Task: estimate the r²SCAN result for the (100) surface of Li2RhAl (F-43m) (ending in half a plane of LiAl over LiRh).
Answer: work function φ 3.31 eV

Q: What does r²SCAN give for a neutral Tm vacancy in TmAlB4 (Pbam) (Tm-rich)?
A: The formation enthalpy is 4.02 eV.

Q: What does r2SCAN+rVV10 give for HgGa2Se2 (R-3m)?
A: The mean atomic volume is 26.4 Å³ per atom.

Task: estimate the r2SCAN with HSE06 band edges result for N on Se's site in Ag2Ga2SeS3 (C2).
Answer: (0/-) CTL above the VBM 0.59 eV and (0/-) CTL below the CBM 1.44 eV

Task: estimate the r2SCAN+U result for the (001) surface of Na4FeO4 (P-1) (ending in Na over O, from the bulk band edges).
Answer: electron affinity χ 2.81 eV

Task: estimate the r2SCAN+U result for a chemically disordered alloy of In2V0.375Ti0.625O5 (Pna21).
Answer: mean atomic volume 11.8 Å³ per atom

Q: What does r2SCAN+rVV10 with HSE06 band edges give for O on N's site in Sr3BiN (Pm-3m) (remark: Its formation energy is below zero at every Fermi level, so either the crystal takes up this defect in bulk, or a competing phase that would limit it isn't listed)?
A: The (+/0) CTL above the VBM is 0.92 eV and the (+/0) CTL below the CBM is 0.01 eV.

Task: estimate the r²SCAN result for indium on the zinc site next to nitrogen on the oxygen site (In(Zn)–N(O)) in zinc monoxide.
Answer: binding energy ((In(Zn)–N(O))• from In(Zn)• + N(O)×, positive if bound) 0.15 eV and binding energy ((In(Zn)–N(O))× from In(Zn)• + N(O)′, positive if bound) 0.83 eV

Task: estimate the r²SCAN result for a random alloy of FeSi0.233Rh0.767 (Pm-3m) (remark: The cell didn't keep the structure that is given, since its atoms moved up to 1.5 Å from their sites and it was strained by 24%, so its values are those of a distorted form).
Answer: average magnitude of the local Fe spin moment (atomic spheres) 3.05 μ_B, average magnitude of the local Rh spin moment (atomic spheres) 0.86 μ_B and average magnitude of the local Si spin moment (atomic spheres) 0.08 μ_B

Task: estimate the r²SCAN result for the S_Se–Se_S double antisite in Sc5SeS5 (C2/m) (charge: 0).
Answer: ΔE for site exchange of a nearby atom pair -0.30 eV

Q: What does HSE give for the (201) facet of dithorium oxide phosphate (Cmce) (top layer O (out of ThO), then half a plane of O, OP, Th (out of ThO) and O, from the bulk band edges)?
A: The ionization energy is 8.51 eV.

Task: estimate the r2SCAN with HSE06 band edges result for magnesium on the copper site (Mg(Cu)) in Tb3CuSiSe7 (P63) (growth conditions most conducive to defect formation).
Answer: defect formation energy at mid-gap 0.79 eV

Task: estimate the HSE result for Ca2(O2)Cl2 (C2/m).
Answer: theoretical band gap of the monolayer 5.07 eV

Task: estimate the HSE result for silicon on the oxygen site (Si(O)) in o-hafnium(IV) oxide (Pca21) (crystallographic site 4a located at 0.13, 0.43, 0.36) (remark: further charges may be stable).
Answer: (4+/2+) CTL above the VBM 3.42 eV, (4+/2+) CTL below the CBM 2.66 eV, (2+/0) CTL above the VBM 3.99 eV, (2+/0) CTL below the CBM 2.09 eV, (0/2-) CTL above the VBM 4.68 eV and (0/2-) CTL below the CBM 1.40 eV

Task: estimate the r2SCAN+rVV10 result for the (001) facet of C5H4N2O5Pb (P21/c) (top layer H (out of CHON), then CON (out of CHON), C3O, CO2N, H, PbH2O, PbH2O, H, CO2N, C3O, CHON, CHON and C3O, from the bulk band edges).
Answer: electron affinity χ 3.38 eV

Q: What does r²SCAN give for the (20-1) facet of Y2Ag3BiS6 (C2/m) (top layer half a plane of Ag, then Ag and 3 S)?
A: The vertical relaxation of surface silver (negative towards the centre of the slab) is -0.60 Å.

Task: estimate the DD-RSH-CAM result for aluminum on the magnesium site (Al(Mg)) in Sr3Mg2Cu2As4 (P-3m1).
Answer: (+/0) CTL above the VBM 1.10 eV and (+/0) CTL below the CBM 0.04 eV

Task: estimate the r2SCAN with HSE06 band edges result for In vacancy in AgBi2InS5 (Cmc21) (in the growth that favours it most).
Answer: defect formation energy at mid-gap 0.09 eV

Task: estimate the r2SCAN+rVV10 result for Na2Ru(OH)6 (P-3).
Answer: monolayer ionization potential 4.25 eV, χ (monolayer) 3.18 eV, monolayer thickness between outermost atomic centers 3.97 Å, interlayer d-spacing of the bulk 4.52 Å and shortest interlayer contact 1.83 Å

Task: estimate the HSE result for fluorine on the oxygen site next to an oxygen monovacancy (F(O)–V(O)) in baddeleyite (zirconium(IV) oxide) (remark: at or just beyond a band edge in HSE06).
Answer: (-/2-) CTL above the VBM 5.22 eV and (-/2-) CTL below the CBM -0.02 eV

Task: estimate the r²SCAN result for the (10-12) facet of Zr3CN2 (P-3m1) (top layer Zr3CN2, then Zr3CN2).
Answer: work function φ 2.48 eV

Q: What does HSE give for gadolinium on the magnesium site (Gd(Mg)) in hexagonal magnesium boronitride (2b (0, 0, 0.25)) (remark: 4f levels left out)?
A: The (+/0) CTL above the VBM is 2.46 eV and the (+/0) CTL below the CBM is 0.07 eV.

Task: estimate the HSE result for N on Se's site in Cu2CdSiSe4 (Pmn21) (site 2a at 0 0.29 0.16) (remark: further charges may be stable).
Answer: (0/-) CTL above the VBM 0.35 eV and (0/-) CTL below the CBM 1.22 eV

Task: estimate the r²SCAN result for a dilute Ru solute in C40 VSi2 (P6422) (remark: it replaces V; with a chemical potential of -1.39 eV for the replaced atom).
Answer: dissolution energy from the elemental solute -1.34 eV